Simulation summary

crystal  case  theory  remark  result
clean (100) surface of TiN  MoO2Cl2 adsorbed on a full inhibitor layer of methanesulfonic acid (bound by MeSO3H → CH3SO3* + ½ H2; 5.6 per nm²), less one molecule per cell,, cell footprint 1.78 nm², gas pressure set to 10 Pa  transition-state theory on rev-vdW-DF2//r²SCAN+rVV10  not checked against measurements; its electronic state is in doubt; with estimated vibrations  log10 of the equilibrium site occupancy (fraction of sites) by the intact molecule at 400 °C, neglecting reactions -6.6
bare cubic-phase TaN(100) with a distortion  reaction Hf(NMe2)4 → C8H23HfN4* + H* (by C-H scission, on the surface's metal atoms; Hf(NMe2)4 = tetrakis(dimethylamido)hafnium), cell footprint 1.54 nm², gas pressure set to 10 Pa  transition-state theory on r²SCAN+rVV10  this method missed its lab check on sticking probabilities; a structure isn't fully relaxed; the ideal slab's distortion is peculiar to this cell  log10 of the reverse rate constant in s⁻¹ at 250 °C 0.7; log10 of the reactive uptake coefficient at 250 °C 0.0
bare W(110)  reaction Mo(CO)6 → Mo(CO)5* + CO* at a full inhibitor layer of 1-octanethiol (bound by OctSH → C8H17S* + ½ H2; 6.1 per nm²), 1.48 nm² cell, gas at 10 Pa  transition-state theory on rev-vdW-DF2//r²SCAN+rVV10  not checked against measurements; from a constrained structure, not a true saddle; the inhibitors move aside, over an unknown barrier; the top may be a constrained point on the way into the layer; with estimated vibrations  log10 of the surface reaction rate constant relative to the adsorbed state, k in s⁻¹, T = 250 °C -41.4
Ru(0001) with O adatoms occupying 25% of the hcp hollow sites in a (2×2) array  reaction HfCl4 → HfCl3* + Cl* at a full inhibitor layer of (dimethylamino)trimethylsilane (bound by SiMe3(NMe2) → SiC3H9* + C2H6N*; 1.1 per nm²), less one molecule per cell,, cell footprint 1.76 nm², gas pressure set to 10 Pa  transition-state theory on rev-vdW-DF2//r²SCAN+rVV10  not checked against measurements; the product can fall back, so it assumes a further step that takes 1 s; with estimated vibrations  log10 of the site-normalized net reaction rate in s⁻¹ at 150 °C, with competing channels neglected -2.8; log10 of the site-normalized net reaction rate in s⁻¹ at 250 °C, with competing channels neglected -2.2; log10 of the site-normalized net reaction rate in s⁻¹ at 350 °C, with competing channels neglected -1.8
methylated amorphous SiO2 as a model for SiOCH, with 2.8 Si–CH3 nm⁻² and 1.4 OH nm⁻²  reaction C7H5O2* + H* → PhCOOH at a full inhibitor layer of benzoic acid (bound by PhCOOH + OH* → C7H5O2* + H2O; 0.7 per nm²), in-plane cell area 1.45 nm²  r²SCAN+rVV10  one patch of a glass that a learned potential made; the saddle may be that of another motion; the slab may have a lower form  H–O separation at the saddle point for the bond that forms 3.42 Å; O–Si separation at the saddle point for the bond that forms 3.81 Å; O–H separation at the saddle point for the bond that breaks 0.97 Å; O–Si separation at the saddle point for the bond that breaks 2.06 Å; lower bound on ν_imag of the transition state 141 cm⁻¹
hydroxylated monoclinic ZrO2(-111), with 4.5 bridging OH per nm², carrying the product of O-H* + Mo(NMe2)4 → O-Mo(NMe2)3* + HNMe2  reaction Mo(NMe2)3* + H2 → MoH(NMe2)2* + HNMe2 (with further changes of bonds), in-plane cell area 1.33 nm²  optB88-vdW//r²SCAN+rVV10  not checked against measurements; a barrierless path may exist; the precursor's own reaction is doubtful  TS energy relative to separated reactants 0.85 eV
wurtzite-type CoO(0001) surface with a bridging OH coverage of 5.7 nm⁻² (model of the native oxide of Co)  tetrakis(dimethylamido)hafnium adsorbed on a full inhibitor layer of bis(dimethylamino)dimethylsilane (bound by SiMe2(NMe2)2 + H* → SiC4H12N* + C2H7N; 2.8 per nm²), less one molecule per cell,, cell footprint 1.40 nm², gas pressure set to 10 Pa  transition-state theory on optB88-vdW//r²SCAN+rVV10  not checked against measurements; this method nearly closes the oxide's gap; with estimated vibrations  log10 of the equilibrium site occupancy (fraction of sites) by the intact molecule at 250 °C, neglecting reactions -5.8
clean Co(0001) surface  HfCl4 adsorbed on a full inhibitor layer of trimethoxy(propyl)silane (bound by Si(nPr)(OMe)3 → SiC6H15O3* + ½ H2; 1.4 per nm²), less one molecule per cell,, in-plane cell area 1.47 nm²  r²SCAN+rVV10  the inhibitors move aside, over an unknown barrier  closest Cl···Co contact, Cl of the molecule to Co of the surface 2.40 Å; shortest distance from the molecule's Hf to an inhibitor's O 2.16 Å; closest Hf···Co contact, Hf of the molecule to Co of the surface 2.55 Å; precursor Hf height above the top non-hydrogen atom of the undisturbed layer -1.6 Å; net QTAIM (Bader) charge of the adsorbed species -0.34 e
clean (110) surface of NiAl  reaction Ru(tmm)(CO)3 → Ru(CO)3* + tmm* (Ru(tmm)(CO)3 = tricarbonyl(trimethylenemethane)ruthenium), cell footprint 0.92 nm², gas pressure set to 10 Pa  transition-state theory on rev-vdW-DF2//r²SCAN+rVV10  this method missed its lab check on sticking probabilities; a higher saddle may lie on the way; the adsorbed molecule has a nearly broken bond; the saddle covers only part of the step; the saddle may be that of another motion  log10 of the surface reaction rate constant relative to the adsorbed state, k in s⁻¹, T = 250 °C 9.6
clean Cu(111) surface  reaction HfCp2Me2 → Hf(C5H5)2Me* + Me* (HfCp2Me2 = bis(cyclopentadienyl)dimethylhafnium) at a full inhibitor layer of acetic acid (bound by AcOH → C2H3O2* + ½ H2; 6.7 per nm²), less one molecule per cell,, in-plane cell area 1.48 nm²  rev-vdW-DF2//r²SCAN+rVV10  not checked against measurements; an unconfirmed saddle; the inhibitors move aside, over an unknown barrier  TS energy relative to separated reactants 1.19 eV; barrier height measured from the adsorbed state 1.66 eV; ΔE_TS, inhibited minus uninhibited surface, each at its best site 1.17 eV
wurtzite ZnO(0001) surface hydroxylated with 5.6 OH/nm² at bridging sites  reaction O-H* + MoF6 → O-MoF5* + HF (with that O pulled off the surface in the product's settled form), cell footprint 1.08 nm², gas pressure set to 10 Pa  transition-state theory on optB88-vdW//r²SCAN+rVV10  r2SCAN+rVV10 missed its lab check on sticking probabilities; the polar slab has an unscreened field; the saddle may be that of another motion  log10 of the reverse rate constant in s⁻¹ at 250 °C 10.2; log10 of the reactive uptake coefficient at 250 °C 0.0
OH-terminated disordered RuO2 layer on Ru(0001) at 3.8 OH/nm², modelling native ruthenium oxide  reaction Ru(chd)(CO)3 → RuC9H8O3* (in which its C bonds to the surface's O; Ru(chd)(CO)3 = tricarbonyl(1,3-cyclohexadiene)ruthenium), cell footprint 1.57 nm², gas pressure set to 10 Pa  transition-state theory on optB88-vdW//r²SCAN+rVV10  r2SCAN+rVV10 missed its lab check on sticking probabilities; a lower, reacted state exists; its electronic state is in doubt; one patch of a glass that a learned potential made  Arrhenius activation energy of the reaction from the adsorbed state at 250 °C 0.28 eV; log10 of the surface reaction rate constant relative to the adsorbed state, k in s⁻¹, T = 250 °C 9.0; log10 of the reverse rate constant in s⁻¹ at 250 °C 7.3; base-10 logarithm of the per-site forward rate in s⁻¹ at 250 °C, assuming no reverse reaction 4.0
H-passivated Si(110) with a single H bonded to every outermost Si atom  reaction Si-H* + Hf(NEtMe)4 → Si-NEtMe* + HfH(NEtMe)3 (Hf(NEtMe)4 = tetrakis(ethylmethylamido)hafnium), in-plane cell area 1.25 nm²  HSE06-D3(BJ)//r²SCAN+rVV10  r2SCAN+rVV10 missed its lab check on barriers; from a constrained structure, not a true saddle  TS energy relative to separated reactants 0.49 eV
OH-terminated amorphous HfO2 (6.7 OH nm⁻²)  reaction O-H* + HfCl4 → O-HfCl3* + HCl at a full inhibitor layer of benzoic acid (bound by PhCOOH + OH* → C7H5O2* + H2O; 5.0 per nm²), less one molecule per cell,, cell footprint 1.19 nm², gas pressure set to 10 Pa  transition-state theory on HSE06-D3(BJ)//r²SCAN+rVV10  not checked against measurements; a higher saddle may lie on the way; a surface atom is drawn up, over an unknown barrier; an unconfirmed saddle; one patch of a glass that a learned potential made; the inhibitors move aside, over an unknown barrier; with estimated vibrations  Arrhenius activation energy of the reaction from the adsorbed state at 250 °C 0.77 eV; log10 of the surface reaction rate constant relative to the adsorbed state, k in s⁻¹, T = 250 °C 4.7; log10 of the reactive uptake coefficient at 250 °C -6.5
H-covered Si0.5Ge0.5(100)-(2×1) in which both atoms of every dimer carry one H each  reaction Ge-H* + Si3H8 → Ge-SiH(SiH3)2* + H2, cell footprint 1.22 nm², gas pressure set to 10 Pa  transition-state theory on optB88-vdW//r²SCAN+rVV10  r2SCAN+rVV10 missed its lab check on sticking probabilities; one random arrangement of the alloy  log10 of the site-normalized net reaction rate in s⁻¹ at 150 °C, with competing channels neglected -14.1; log10 of the site-normalized net reaction rate in s⁻¹ at 250 °C, with competing channels neglected -11.4; log10 of the site-normalized net reaction rate in s⁻¹ at 350 °C, with competing channels neglected -9.6; log10 of the site-normalized net reaction rate in s⁻¹ at 450 °C, with competing channels neglected -8.3
bare Ta(110)  tetrakis(dimethylamido)hafnium adsorbed, 1.23 nm² cell  rev-vdW-DF2//r²SCAN+rVV10  this method missed its lab check on desorption  adsorption energy for molecular (undissociated) adsorption, negative if favorable -2.86 eV
bare amorphous Al2O3  bis(ethylcyclopentadienyl)ruthenium adsorbed on a full inhibitor layer of aniline (bound by aniline → C6H6N* + H*; 2.7 per nm²), 1.11 nm² cell  r²SCAN+rVV10  not checked against measurements; one patch of a glass that a learned potential made  adsorption energy for molecular (undissociated) adsorption, negative if favorable -1.31 eV
β-Si3N4(0001) with 6.0 OH and 6.0 NH per nm², carrying the product of O-H* + Ru(cymene)(chd) → O-Ru(cymene)(chd·H)*  reaction Ru(cymene)(chd·H)* + H2 → Ru(chd·H)(H2)* + cymene, 1.50 nm² cell  HSE06-D3(BJ)//r²SCAN+rVV10  not checked against measurements; a lower path may exist; from a constrained structure, not a true saddle; the slab has a lower form  barrier height measured from the adsorbed state 1.38 eV; TS energy relative to separated reactants 1.27 eV
OH-terminated amorphous InGaZnO4 (6.9 OH nm⁻²)  reaction O-H* + Hf(NEtMe)4 → O-Hf(NEtMe)3* + HNEtMe (Hf(NEtMe)4 = tetrakis(ethylmethylamido)hafnium), cell footprint 2.33 nm², gas pressure set to 10 Pa  transition-state theory on r²SCAN+rVV10  this method missed its lab check on sticking probabilities; one patch of a glass that a learned potential made; other bonds change too; the slab has a lower form  log10 of the reverse rate constant in s⁻¹ at 250 °C 7.1; log10 of the reactive uptake coefficient at 250 °C 0.0
clean Mo(110) surface  MoO2Cl2 adsorbed on a full inhibitor layer of 1-octanethiol (bound by OctSH → C8H17S* + ½ H2; 5.9 per nm²), less one molecule per cell,, cell footprint 1.54 nm², gas pressure set to 10 Pa  transition-state theory on r²SCAN+rVV10  not checked against measurements; it binds more strongly between the inhibitors; the adsorbed precursor has a lower state, perhaps behind a barrier; the reference layer relaxed to a lower form; with estimated vibrations  log10 of the equilibrium site occupancy (fraction of sites) by the intact molecule at 400 °C, neglecting reactions -7.3
bare Cu(111) surface versus an amorphous Si3N4 surface with 4.3 NH2 per nm² and 4.3 NH per nm²  initial uptake of Si(NCO)4 with no inhibitor, precursor pressure of 10 Pa  transition-state theory on r²SCAN+rVV10 (no better than guessing on published processes)  this method missed its lab check on sticking probabilities; first steps on ideal surfaces, not a film's selectivity; one patch of a glass that a learned potential made; the limits are for a further step that takes 1 s or no time; the slab has a lower form; this approach missed its lab check on selectivity; uptake on Cu(111) may be too high  lower limit of log_10[R_uptake(Cu(111))/R_uptake(Si3N4)] at 350 °C -6.0; upper end of the range of log10(rate on Cu(111) / rate on Si3N4) for uptake at 350 °C -4.2